Calculated properties

1. pristine Al(111) surface, reaction OH* → O* + H* (ligand's decomposition on a metal; following H2O → OH* + H), cell cross-section 1.10 nm² parallel to the surface: transition-state theory on RPBE//r²SCAN+rVV10 (remark: not checked against measurements) log k (base 10, s⁻¹), 100 °C 2.9, log k (base 10, s⁻¹), 200 °C 5.0, log k (base 10, s⁻¹), 300 °C 6.4, log k (base 10, s⁻¹), 400 °C 7.4
2. gas-phase reaction between SiF4 and GeH2 yielding the insertion product GeH2FSiF3: CCSD(T)//ωB97X-D3(BJ) enthalpy change of the reaction at 298 K -55.1 kJ mol⁻¹
3. H2O_ads + F_ads → HF_ads + OH_ads on mixed Al/Cu-terminated η2-CuAl(001) (b < c < a): rev-vdW-DF2 O–H distance in the transition state, breaking bond 3.73 Å, hydrogen-fluorine distance in the activated complex (bond being formed) 0.96 Å, ν‡ (magnitude of the imaginary frequency, fixed slab) 254 1/cm, total net Bader charge of the adsorbed species in the TS geometry -0.99 e, zero-point energy contribution to the forward activation barrier -0.10 eV
4. single Mg adatom on bare CoSi2(111), ending in a Si-Co-Si trilayer: r²SCAN+rVV10 (remark: this method missed its lab check on barriers) Ea for hopping along the fast-diffusion direction 0.798 eV
5. β-gallium oxide, beryllium-carbon pair (BeGa–CO), charge 0, spin 1/2, on the Ga site with 4 O at a mean 1.84 Å and the O site with 3 Ga at a mean 1.87 Å, about C1 symmetry, nucleus: Ga with 4 O at 1.83 to 1.87 Å, 4.75 Å from the atom with the most spin: hybrid DFT (HSE06) (remark: this charge is never the stable one; the isotropic part lacks core polarization) smallest-magnitude principal value of the ⁶⁹Ga hyperfine tensor 20.1 MHz, middle principal value of A(⁶⁹Ga) by magnitude 20.3 MHz, largest-magnitude principal value of the ⁶⁹Ga hyperfine tensor 24.2 MHz
6. AlH(CH3)2 on N(CH3)2-covered, Al-terminated Al3Ta(110) (N(CH3)2 coverage 3.6 nm⁻²), 1.4 nm² of surface per periodic cell: rev-vdW-DF2 adsorbate net charge from Bader charge analysis -0.96 e, adsorption-induced work function change 0.09 eV, wavenumber of the stiffest harmonic adsorbate mode 3021 1/cm
7. reaction C2* → 2 C* on Al/Co-terminated CoAl(110) precovered with 6.6 AlCl per nm², 0.91 nm² of surface per periodic cell: harmonic transition-state theory on RPBE//rev-vdW-DF2 log10(k1/s⁻¹), forward step, T = 200 °C -13.4, log10(k1/s⁻¹), forward step, T = 300 °C -8.9, log10(k1/s⁻¹), forward step, T = 400 °C -5.6, log10 kb (s⁻¹ per site, unit coverages) at 300 °C -7.6
8. reaction H2O2(aq) + Si(OH)3(Si(GeH3)(SiH3)2)(aq) → H2O(aq) + Si(OH)3(OSi(GeH3)(SiH3)2)(aq), undissociated solutes at 1 mol L⁻¹ in pure water, no explicit solvent molecules: PBE0-D3(BJ)/SMD//B3LYP-D4 (remark: checked against only a few measurements) change in Gibbs energy on reaction at 25 °C -487.5 kJ mol⁻¹
9. Cu3Al (space group Pmmn), free-standing wire, 0.94 nm across and running along [100],, stoichiometry Al6Cu18, 24 atoms per cell along the wire, b longer than a: DFT (r2SCAN) (remark: not checked against measurements) energy ΔE above the bulk crystalline phase (T = 0 K) 0.555 eV atom⁻¹, excess energy normalized by the nominal surface area at 0 K 1.73 J m-2
10. the reaction CH3CH(CH3)OH* → CH3C(CH3)OH* + H* on Ru(0001) precovered with 1.3 cod per nm², 1.59 nm² cell, cod: 1,5-cyclooctadiene: optB88-vdW//rev-vdW-DF2 (remark: the same calculation in rev-vdW-DF2 missed its lab check on clean surfaces' barriers) reaction barrier measured from the adsorbed reactant 0.93 eV
11. polar orthorhombic (Pca21) ZrO2 with Er on 6.25% of the cation sites and compensating vacancies on 1.56% of the O sites, (001) film at 0% biaxial strain, one quasi-random Zr30Er2O63 cell, uniform polarization reversal through the tetragonal structure: DFT (r2SCAN) (remark: the same calculation in r2SCAN+rVV10 missed its lab check; real films switch at far lower fields) Ec,int from the path's maximum slope, forward direction 7.6 MV/cm, intrinsic Ec from the steepest slope of the path (backward) 5.7 MV/cm
12. rutile GeO2 (space group P42/mnm), Ir on Ge's site, net spin 2 μB at charge +1 and 1 μB at charge 0: DD-r²SCAN (remark: such values missed their lab check) reorganisation energy λ for q = +1, starting at the q = 0 equilibrium geometry 0.76 eV, Huang–Rhys factor S for relaxation in charge state +1 from the geometry of charge state 0 9.8, effective phonon energy ħΩ in charge state +1, along the +1/0 configuration coordinate 70 meV, reorganisation energy λ for q = 0, starting at the q = +1 equilibrium geometry 0.77 eV, Huang–Rhys factor S for relaxation in charge state 0 from the geometry of charge state +1 9.8, effective phonon energy ħΩ in charge state 0, along the +1/0 configuration coordinate 71 meV
13. C (space group Fd-3m), Be on C's site, charge 0, spin 1, about Cs symmetry, nucleus: C with 4 C at 1.50 to 1.55 Å, 1.5 Å from the atom with the most spin, mean of 2 alike, the higher in isotropic coupling's size of 2 such: hybrid DFT (HSE06) carbon-13 contact hyperfine coupling -5.31 MHz, ¹³C anisotropic hyperfine parameter b (A∥ = a + 2b) 1.43 MHz, Voronoi atomic spin population ρ 0.009 electrons, spin-up minus spin-down s occupation in the atom's PAW sphere -0.001 electrons, p contribution to the site's PAW-sphere spin magnetisation 0.003 electrons
14. Ni2Al3 (space group P-3m1), randomly distributed C_Ni substitutional defects, Ni-site fraction 15%, overall site fraction 6.0/100, no phonons, direction-averaged: LDA + Kubo-Greenwood on PBEsol geometries (remark: many defects may have changed form on relaxing; a cell changed shape, which a film might not allow) ρ0 114 uOhm cm, ρ_res/c (c = defect concentration) 19 μΩ cm per % of sites
15. polar o-Hf0.5Zr0.5O2 with 12.5% of the cations replaced by Sc and 3.12% of the O sites left vacant as compensation, (001) epitaxial film, biaxial strain of -2%, alloy modelled by one Hf14Zr14Sc4O62 SQS, spatially uniform switching by oxygen transit through the metal planes, via Pbcm: DFT (r2SCAN) (remark: not checked against measurements; the polar phase is strongly distorted) switching barrier Eb 172.6 meV per formula unit, energy difference between the reversed and initial states at fixed dopant positions 17.0 meV per formula unit, Ps along c (ΔP/2) 74.9 μC/cm²
16. isolated Os adatom on a 1T-HfS2 monolayer: HSE06+D3(BJ)//r²SCAN+rVV10 (remark: the same calculation in r2SCAN+rVV10 missed its lab check on metal adatoms) adatom adsorption energy E_ads (gas-phase atom as zero, negative if bound) -4.767 eV
17. Mo(C6H6)2 adsorbed on Si-terminated tetragonal MoSi2(112) precovered with 1.2 C6H6 per nm², 1.65 nm² cell: rev-vdW-DF2 (remark: this method missed its lab check on clean surfaces; an adsorbed state may be short-lived) binding energy to the surface (negative if bound) -1.02 eV, change in adsorption energy relative to the clean surface (positive = weaker binding) 0.03 eV
18. W_Si substitutional defect at the coherent heterointerface of C54 TiSi2(001) and α-quartz SiO2(0001) (O-terminated), minimum-energy site, area per solute 0.59 nm², surface cells matched 1:1, θ = 0.1°, ε(SiO2) = -2.9% and -3.4%, a < b < c convention: DFT (r2SCAN) (remark: an idealized interface, with no sites tried inside the SiO2; may not be fully relaxed) minimum W-Si distance from the solute 2.41 Å, minimum W-Ti distance from the solute 2.67 Å, Voronoi volume VV of solute W 14.4 Å³
19. Cd-doped 4H-SiC (P6₃mc, 1.56% of C sites substituted, 7.6×10²⁰ cm⁻³), neutral impurity under periodic boundary conditions, hexagonal-layer site surrounded by 4 Si, site-symmetry group 3m, cell held at the undoped r2SCAN lattice, without spin-orbit coupling: LAK on r²SCAN geometries (remark: not checked against measurements) calculated E − E_VBM of the second-lowest minority-spin impurity band in the gap, band average 2.74 eV, calculated lower edge of the second-lowest minority-spin impurity band in the band gap relative to the VBM 2.48 eV, calculated top of the second-lowest minority-spin impurity band in the gap above the valence band edge 2.96 eV, fractional occupancy of the second-lowest impurity band in the band gap, minority spin 0.0 %, fraction on Cd of the second-lowest minority-spin impurity band in the band gap 29 %, weight of the second-lowest minority-spin in-gap impurity band on the atoms neighboring Cd 30 %
20. reaction Cu(hfac)(cod)* → Cu(CF3C(O)CC(CF3)O)(cod)* + H* on Al-terminated θ-CuAl2(001) precovered with 1.6 hfac per nm², 1.83 nm² cell, cod: 1,5-cyclooctadiene, hfac: hexafluoroacetylacetonate: harmonic transition-state theory on r²SCAN+rVV10//rev-vdW-DF2 (remark: the same calculation in rev-vdW-DF2 missed its lab check on clean surfaces' barriers; the surface itself rearranges; the layer rearranges into a higher form than its reference, and a lower one may exist; an adsorbed state may be short-lived; it may split as it lands; may be too fast, as any rise to the separated fragments isn't counted) log10(k1/s⁻¹), forward step, T = 200 °C -8.2, log10(k1/s⁻¹), forward step, T = 300 °C -4.4, log10(k1/s⁻¹), forward step, T = 400 °C -1.7
21. bare TiN(100), surface Ti atom (bonded to 5 N, and to Al of the adsorbate; 0.1 Å below the adsorbate-free surface's top heavy atom) beside the adsorbed product of the step AlMe2Cl → AlMeCl* + Me*, coverage 0.86 per nm²: r²SCAN ΔSCF on r²SCAN+rVV10 geometries (remark: its lab check passed, but had no case like this; the program warned about the relaxation's electronic state; the product may have lower forms) Ti 2p3/2 chemical shift referenced to the substrate's own Ti 2p3/2 line -0.10 eV, Ti 2p3/2 initial-state shift vs. the substrate line -0.25 eV, final-state relaxation term in BE(Ti 2p3/2) − BE(substrate Ti 2p3/2) 0.15 eV
22. amorphous oxide with a metal composition of In:Ga:Zn = 1:4:1, O atom (of a hydroxyl; neighbours Ga at 1.85 Å (which has 4 O), Ga at 1.87 Å (5 O); H at 1.062 Å; 1.06 Å from the defect) at interstitial H (charge -1; as a hydroxyl; nearest metals Ga at 2.3 Å, Ga at 2.5 Å, Ga at 2.5 Å, Ga at 2.9 Å and In at 3.3 Å): LAK ΔSCF on r²SCAN geometries (remark: a learned potential made the glass; metals trap two of the electrons, and in HSE06 such forms are almost never as stable as charge +1; includes a lasting rearrangement of the glass; without the cell's charged background, about 0.2 eV higher per unit of positive charge) XPS chemical shift ΔEb of the O 1s level relative to its mean in the defect-free film 1.17 eV
23. amorphous In-Ga-Zn oxide (In:Ga:Zn = 1:3:6), O atom (neighbours Ga at 1.82 Å (which has 4 O), Zn at 1.92 Å (4 O), In at 2.15 Å (5 O); 2.73 Å from the defect) at an O vacancy with one H 2.3 Å away (charge -1; as H on metal; the missing O was bonded to 1 Ga and 3 Zn; the metals nearest to the vacant site are Ga at 1.5 Å, Zn at 1.7 Å, Zn at 1.7 Å, Zn at 2.6 Å and In at 3.4 Å): r²SCAN ΔSCF (remark: not checked against measurements; a learned potential made the glass; metals trap two of the electrons, and in HSE06 such forms are almost never as stable as charge +1; without the cell's charged background, about 0.2 eV higher per unit of positive charge) XPS chemical shift ΔEb of the O 1s level relative to its mean in the defect-free film -0.35 eV
24. a 4-atom Mo cluster on Si(111), with one CH3 on each top Si atom: r²SCAN+rVV10 (remark: this method missed its lab check; reactions weren't searched for, so a lower one may exist) energy difference E(surface bonds broken) − E(lowest intact form) -5.39 eV